First-principles data

We ran r2SCAN ΔSCF on r2SCAN+rVV10 geometries on a C atom (bonded to O and 2 C, and to O of the surface) of intact adsorbed acetylacetone (enol) on hydroxylated hexagonal La2O3(0001), with 10.0 OH per nm² (coverage 0.83 per nm²) (remark: not checked against measurements; one of several forms of this termination; the surface is metastable, as it has a lower form; at best metastable, as a reacted form is lower; a bond of the surface opens) and found that its initial-state part of the C 1s shift (relative to C bonded to O and 2 C in gaseous Hacac, 1.25, 1.43 and 1.50 Å from its heavy neighbours) is -0.40 eV.
When β-Ga2O3 (C2/m) with Se on 4.17% of the Ga sites (1.6×10²¹ cm⁻³) (periodic array of neutral dopants, site beside 4 O, at the undoped r2SCAN lattice, site symmetry m, no spin-orbit coupling) is calculated with TASK on r2SCAN geometries (remark: not checked against measurements; another form is close in energy, and other methods may prefer it), the doping-induced shift of the lowest level of the split valence band edge (majority spin) is -0.081 eV, the majority-spin spectral weight of the lowest VBM sublevel is 10 %, the ΔE_VBM (doped − undoped, 2nd-lowest sublevel, maj. spin) is 0.028 eV and the host VBM character of the second-lowest VBM-derived majority-spin level is 73 %.
When the reaction Ti* + 4 F* + Ga(NMe2)3(g) → Ti vacancy + TiF3(NMe2)(g) + GaF(NMe2)2(g) at a top Ti atom (originally bonded to 4 O and 2 F) on fluorinated anatase TiO2(101), with 10.3 F per nm² (1.16 nm² cell) is calculated with ωB97M-V//r2SCAN+rVV10 (remark: r2SCAN+rVV10 missed its lab check on which materials etch), the ΔE_rxn per atom removed (overall reaction) is 3.69 eV.
When Hf on Ge's site next to interstitial H in α-quartz GeO2 (space group P3121) (charge 0, spin 1/2, about C1 symmetry, nucleus: Hf with 4 O at 1.91 to 2.02 Å, part of the defect, 3.07 Å from the atom with the most spin) is calculated with PBEsol on HSE06 geometries (remark: this charge is never the stable one), the ∫(ρ↑ − ρ↓) dV over the atom's Voronoi cell is 0.053 electrons.
When an O atom (neighbours Ga at 2.04 Å (which has 5 O), In at 2.07 Å (5 O), In at 2.24 Å (4 O), In at 2.27 Å (5 O); 2.57 Å from the defect) at an O vacancy holding one H (charge -1; as H on metal; the missing O was bonded to 4 In; nearest metals In at 2.1 Å, In at 2.2 Å, In at 2.3 Å, In at 2.4 Å and Ga at 2.7 Å) in amorphous oxide of In and Ga in the atomic ratio 2:1 is calculated with LAK ΔSCF on r2SCAN geometries (remark: not checked against measurements; a learned potential made the glass; it may ionize in a larger cell; metals trap two of the electrons, and in HSE06 such forms are almost never as stable as charge +1; without the cell's charged background, about 0.2 eV higher per unit of positive charge), the E_B(O 1s) − ⟨E_B(O 1s, defect-free film)⟩ is -0.08 eV.
We ran rev-vdW-DF2 on the reaction H2O* → OH* + H* on Ru(10-15) precovered with 1.2 chd per nm² (1.69 nm² cell, chd: 1,3-cyclohexadiene) and found that its stretched O-H bond length in the TS geometry (bond breaking) is 1.44 Å, its ν‡ (magnitude of the imaginary frequency, fixed slab) is 1148 1/cm, its Bader charge on the adsorbate in the transition state (net) is -0.37 e and its ΔZPE‡ (forward) is -0.20 eV.
We ran r2SCAN on HSE06 geometries on the Si-Mg pair (Si_In–Mg_In) in bixbyite In2O3 (space group Ia-3) (charge +1, spin 1/2, on the In site with 6 O at a mean 2.18 Å and the In site with 6 O at a mean 2.19 Å, about C1 symmetry, nucleus: Si with 4 O at 1.66 to 1.70 Å, part of the defect, 2.81 Å from the atom with the most spin) (remark: a lower, rearranged state exists) and found that its ∫(ρ↑ − ρ↓) dV over the atom's Voronoi cell is -0.005 electrons.
We ran harmonic transition-state theory on RPBE//rev-vdW-DF2 on SiH2I2* → SiH2I* + I* on Si-terminated TaSi2(10-12) with 6.5 I nm⁻² preadsorbed (slab cell with a surface area of 1.53 nm²) (remark: the surface itself rearranges; the layer rearranges into a higher form than its reference, and a lower one may exist; the barrier may be far too high, as the path may not begin at the reactant's lowest pose; the search may have missed a lower arrangement of the layer) and found that its log10(k_rev/s⁻¹) at 300 °C, per site at unit coverages is 7.7.
When the reaction Si3H8* → SiH3SiHSiH3* + H* on Si-terminated tetragonal MoSi2(112) precovered with 5.6 I per nm² (1.24 nm² cell) is calculated with RPBE//rev-vdW-DF2 (remark: the surface itself rearranges; the layer rearranges into a higher form than its reference, and a lower one may exist; the barrier may be far too high, as the path may not begin at the reactant's lowest pose; the search may have missed a lower arrangement of the layer), the activation energy of the reverse reaction from the separately adsorbed products is 1.29 eV.
When the aqueous cleavage of the Si-N bond of Si(NH2)2(OH)-NHSiH3 (a cluster model of silicon nitride) by H3PO4 (1 further explicit water, etchant at 1 mol/L, associative path) is calculated with r2SCAN-D4/SMD//B3LYP-D4 (remark: this method missed its lab check), the ΔG_PC relative to isolated reactants (T = 25 °C) is -64.9 kJ/mol.
We ran GGA-PBEsol on polar orthorhombic (Pca21) Hf0.5Zr0.5O2 with Ba on 3.12% of the cation sites and compensating vacancies on 1.56% of the O sites (coherent with the (001) plane of the polar phase at 0% biaxial strain, in its own most stable orientation, one SQS supercell (Zr16Hf15BaO63)) (remark: not checked against measurements) and found that its minimum pseudocubic lattice parameter is 5.037 Å, its median of the three pseudocubic lattice parameters is 5.084 Å and its longest cell edge in the pseudocubic setting is 5.262 Å.
When the Na-Au pair (Na_i–Au_Si) in Si-I (most favourable atomic arrangement for each defect charge) is calculated with r²SCAN (remark: the spin is unsure), the (0/−1) level relative to the valence band maximum is 0.59 eV, the dε(0/-1)/dP, referenced to the VBM is 6 meV/GPa and the d[E_C − ε(0/-1)]/dP is -24 meV/GPa.
We ran r2SCAN with semicore states on an O atom (bonded to 1 In and 4 Zn at 2.00 to 2.17 Å) in amorphous oxide of In and Zn in the atomic ratio 1:5 (pristine, quenched model 3) (remark: such values missed their lab check; a learned potential made the glass; the sign means little, as η is near 1) and found that its ¹⁷O NMR quadrupolar coupling parameter C_Q is -2.08 MHz.
We ran r2SCAN+rVV10 on C2H2 adsorbate on a bare m-HfO2(-111) slab (molecular adsorption, coverage 0.76 nm⁻²) and found that its ΔE_vac on adsorption is -0.07 eV.
When the gas-phase dissociative ionization e⁻ + GaMe(NMe2)2 → GaMe(NMe2) + NMe2⁺ (rearranged) + 2 e⁻ is calculated with ωB97M-V//ωB97X-D3(BJ) (remark: not checked against measurements), the 0 K thermochemical limit for the reaction is 8.95 eV.
We ran r2SCAN+rVV10 on one He atom in La2Si2O7 in non-crystalline form (energetically preferred site in one glass model, centered 2.43 Å from the nearest atom of the unperturbed network, closest approach He–O at 2.54 Å, guest at rest) (remark: a learned potential made the glass) and found that its rigid-host harmonic ω_max of the guest is 320 1/cm, its harmonic wavenumber ν̃ of the 2nd highest guest mode in a rigid glass matrix is 240 1/cm and its harmonic wavenumber ν̃ of the 3rd highest guest mode in a rigid glass matrix is 180 1/cm.
We ran LDA on r2SCAN+rVV10 geometries on a short-circuited RuO2(100)/Hf0.5Zr0.5O2(001)/RuO2(100) capacitor with a polar Pca2_1 film and O-terminated electrodes (8 cation planes thick, ordered alloy, rutile RuO2 strained to fit the film, abrupt single-domain model, polarization counted from cubic fluorite, with 1/2 O added for each outermost cation at its top interface, at the bottom electrode) (remark: the same calculation in r2SCAN+rVV10 missed its lab check; sensitive to spin; includes any change in the interface's bonding) and found that its ferroelectric modulation of the electron barrier height (polarisation away from minus towards the electrode) is 1.27 eV.
When the reaction TaH(NH3)Cp2* → Ta(NH3)Cp2* + H* on N-terminated ε-TaN(10-11) is calculated with harmonic transition-state theory on optB88-vdW//rev-vdW-DF2 (remark: the same calculation in rev-vdW-DF2 missed its lab check on barriers; an adsorbate's ring lies on the surface, and has nearly left its metal; the barrier may be far too high, as the path may not begin at the reactant's lowest pose), the log10(k_f/s⁻¹) at 200 °C is 6.2, the log10(k_f/s⁻¹) at 300 °C is 7.3 and the log10(k_f/s⁻¹) at 400 °C is 8.0.
We ran PBEsol + harmonic transition-state theory on rescaled r2SCAN geometries and vibrations on an added helium atom in amorphous Ru50Ta50 (mean across supercells, quantum tunneling not included) (remark: not checked against measurements; a site's energy may be too low, if the glass itself settled; for H in metallic glasses such barriers are mostly above the measured ones; a learned potential made the glass; may be off by several orders of magnitude) and found that its common logarithm of the diffusion coefficient D (m² s⁻¹) at 25 °C is -27.5, its common logarithm of the diffusion coefficient D (m² s⁻¹) at 100 °C is -23.2 and its common logarithm of the diffusion coefficient D (m² s⁻¹) at 400 °C is -15.6.
When ZrCp(NMe2)3 adsorbed on bare NiSi(010), in the setting Pnma, whose b is the shortest axis (coverage 0.44 per nm², intact) is calculated with r2SCAN+rVV10 (remark: not checked against measurements; partly dissociated, with a bond stretched by over 18%; the thin slab distorts; the surface is metastable, as it has a lower form), the E_ads (negative for stable adsorption) is -3.02 eV.
We ran LC-ωPBE-D3(BJ)/SMD//B3LYP-D4 with no outer waters on the aqueous conversion of [In(C10H13N2O8)(H2O)] (capped trigonal prismatic, singlet, ligand bound by 2 amine N and 4 carboxyl O, protonated at carboxyl O) to [In(C10H13N2O8)(H2O)2] (capped octahedral, singlet, ligand bound by 2 amine N and 3 carboxyl O, protonated at carboxyl O) (balanced by liquid water; ligand, in any protonation state: ethylenediaminetetraacetate) (remark: not checked against measurements) and found that its standard-state Gibbs free energy change (25 °C) is 21.1 kJ/mol.
We ran GGA-PBEsol on orthorhombic HfO2 (Pca21, No. 29) with 12.5% of its cations replaced by Y, one (001) cation plane being filled before the adjacent one is started, and 3.12% of its O sites left vacant to balance the charge (zero stress, Hf28Y4O62 supercell, homogeneous polarization switching via the tetragonal phase) (remark: a more distorted form of the stress-free polar phase is lower) and found that its spontaneous polarization P_s (half the switched charge along c) is 41.6 μC/cm².
When vacancy-assisted Zn migration in Al3Ni2 (space group P-3m1) (Al-site substitutional–vacancy pair, vacancy also on the Al site) is calculated with optB86b-vdW on r2SCAN geometries (remark: not checked against measurements; an upper bound; activation energies built on it missed their lab check), the barrier to migration parallel to the (001) plane is 0.63 eV, the E_m (3D), upper bound is 0.97 eV and the highest saddle-point energy for solute jumps, relative to the most stable solute–vacancy pair is 0.51 eV.
We ran PBE0-D3(BJ)/SMD//B3LYP-D4 on the wet chemical oxidation of the Ge-Si bond in SiGe (cluster model Ge(SiH3)(OH)F-SiH3) by HO2⁻ in water (3 extra explicit H2O, [etchant] = 1 M, multistep oxidation pathway) (remark: this method missed its lab check) and found that its free energy of the pre-reaction complex with respect to the isolated reactants at 25 °C is -5.7 kJ/mol, its G_rel of the first intermediate (uncleaved bond) at 25 °C, referenced to the free reactants is -11.5 kJ/mol, its ΔG(INT2) vs. separated reactants (bond broken, site left vacant, 25 °C) is -17.5 kJ/mol, its Gibbs energy of the third transition state relative to the separated reactants (Ge-O forms, O-O breaks and H transfer, 25 °C) is 6.8 kJ/mol and its ΔG_PC relative to isolated reactants (T = 25 °C) is -463.4 kJ/mol.
When the reaction Si-O + H2 → Si-H + H-O of one molecule with one Si-O bond in amorphous SiO_x network with stoichiometry x = 1.75 (represented by Si40O70) (in the activated complex for reaction at Si in 4-fold O coordination, cleaving a typical 1.61 Å bond to O that links 2 Si at an angle of 123°) is calculated with r2SCAN+rVV10 (remark: the glass is a bond-switching model; the highest of 2 saddles), the QTAIM charge of the attacked Si center is 3.21 e, the AIM charge on the departing oxygen atom is -1.54 e, the atoms-in-molecules (AIM) net charge of the molecule's attacking hydrogen is -0.62 e and the Bader charge q(H) of the transferred atom is 0.60 e.
When alpha-BW (space group I4_1/amd) is calculated with RPBE, the lattice parameter a is 3.1558 Å and the unit-cell edge length c is 17.0566 Å. Experimentally, it has a = 3.115, c = 16.93 Å (α, MoB type).
We ran GGA-PBEsol on the band of the O-H stretch of hydrogen-bonded OH bonded to Hf (mixed with the O-H stretch of weakly hydrogen-bonded OH bonded to Si; one mode per cell) at the reacting site after the step O-HfBr3* + H2O → O-HfBr2(OH)* + HBr (earlier: HfBr4 binds at O-H and loses Br as HBr) on OH-terminated α-cristobalite SiO2(101) with 4.9 single Si-OH groups per nm² (1.6 nm² per periodic cell) (remark: such values missed their lab check in r2SCAN+rVV10; the product may have lower forms) and found that its harmonic frequency is 3389 1/cm.
When Hf at the Σ13 (320)[001] symmetric tilt grain boundary in fcc Cu (one solute atom per 0.69 nm²) is calculated with GGA-PBEsol (remark: the same calculation in r2SCAN missed its lab check), the lowest segregation energy, referenced to a substitutional site in bulk Cu (negative values favour segregation) is -1.16 eV.
We ran DD-PBE0 on HSE06 geometries on the Ti-Si pair (Ti_Zr–Si_Zr) in m-O2Zr (charge +1, spin 1/2, about C1 symmetry, nucleus: Zr with 7 O at 2.04 to 2.27 Å, 2.24 Å from the atom with the most spin) (remark: a lower, rearranged state exists; the isotropic part is numerically unsure by about 3 MHz; the isotropic part lacks core polarization) and found that its a_iso(⁹¹Zr) is 5.32 MHz.
We ran rev-vdW-DF2 on Ni(111) with adsorbed Ni(C2H4)Cl (remark: this method missed its lab check) and found that its energy of formation from Ni(s), CH4(g), HCl(g) and H2(g) is 0.68 eV.
When the reaction AlCpI* → AlI* + (Cp)* on Al/Ir-terminated IrAl(110) is calculated with harmonic transition-state theory on optB88-vdW//rev-vdW-DF2 (remark: the same calculation in rev-vdW-DF2 missed its lab check on barriers; an adsorbate's ring lies on the surface, and has nearly left its metal; DFT didn't follow the whole path), the log10(k_f/s⁻¹) at 200 °C is 5.8, the log10(k_f/s⁻¹) at 300 °C is 7.3 and the log10(k_f/s⁻¹) at 400 °C is 8.4.
We ran DD-PBE0 on HSE06 geometries on the O-P pair (O_i–P_C) in 4H-CSi (space group P6_3mc) (4H polytype, carbon k site, 0 charge state, spin-1/2, approximate point group C1) (remark: this charge is never the stable one; probably depends on the cell's size; sensitive to the k-mesh) and found that its sum of C atomic spin populations is 0.28 electrons, its sum of O atomic spin populations is 0.02 electrons, its sum of P atomic spin populations is 0.06 electrons and its sum of Si atomic spin populations is 0.65 electrons.